Simulation summary

[LDA] W2AlGaSe8 (space group Cm): mixing energy relative to WAlSe₄ and WGaSe₄ in the C2/m structure = 0.965 meV atom⁻¹